Q: What does r²SCAN give for the (010) face of triclinic magnesium metasilicate (MgSiO3) [P-1]?
A: The γ_surf is 0.67 J/m^2.

Q: What does r²SCAN give for a trigonal LiMgB15C3N12(0001) slab [P-3]?
A: The γ_surf is 0.06 J/m^2.

Task: estimate the r²SCAN result for a monoclinic Pd2ZnSi(10-1) slab [P2_1].
Answer: γ_surf 1.30 J/m^2

Q: What does r²SCAN give for a triclinic SnTa2TeO10(01-1) slab [P1]?
A: The γ_surf is 1.07 J/m^2.

Q: What does r²SCAN+rVV10 give for a triclinic K8Ag8Mg8HfSn7O32(100) slab [P1] (remark: may be polar)?
A: The γ_surf is 2.10 J/m^2.

Task: estimate the r²SCAN+rVV10 result for the (101) surface of Ta3Ru8Al3Sn2 [P4/mmm].
Answer: γ_surf 2.68 J/m^2

Q: What does r²SCAN give for a trigonal Y3Hg2Ga4Ge2(0001) slab [P-3m1]?
A: The γ_surf is 0.52 J/m^2.

Task: estimate the r²SCAN+rVV10 result for a trigonal Tl3ScIn2Se6(0001) slab [P-3m1] (remark: may be polar).
Answer: γ_surf 0.72 J/m^2

Task: estimate the r²SCAN result for a cubic HfTaRu2(111) slab [Fm-3m].
Answer: γ_surf 2.52 J/m^2

Q: What does r²SCAN give for a tetragonal GaSi2C4P(110) slab [I-42m]?
A: The γ_surf is 2.99 J/m^2.

Task: estimate the r²SCAN result for a monoclinic TiSi17N24(10-2) slab [Pm].
Answer: γ_surf 2.08 J/m^2

Task: estimate the r²SCAN result for the (110) surface of Zr2Fe3Ni [Pmma].
Answer: γ_surf 2.31 J/m^2

Q: What does r²SCAN give for a tetragonal ThOs2P2(201) slab [P4/nmm]?
A: The γ_surf is 1.65 J/m^2.

Task: estimate the r²SCAN+rVV10 result for a monoclinic HfTi3O8(110) slab [Cm].
Answer: γ_surf 1.01 J/m^2

Q: What does r²SCAN give for the (001) surface of CsCu2PaSe4 [C2/m] (remark: may be polar)?
A: The γ_surf is 0.42 J/m^2.

Q: What does PBEsol give for a hexagonal Ca2Y3Ge3(0001) slab [P6_3/mcm]?
A: The γ_surf is 0.87 J/m^2.